Q: What does LDA give for S3 Se5 Sn3 Ti1 in P3m1?
A: The volume per atom is 22.6 Å³/atom.

Task: estimate the HLE17 result for O3 Pt1 Sr1 in Imma ((100) plane strained biaxially by -1%).
Answer: calculated bandgap 0.35 eV